Calculated properties

compound; space group; theory; net magnetization [μB per atom]
GaSnSb; P63/mmc; r2SCAN+rVV10; 0.00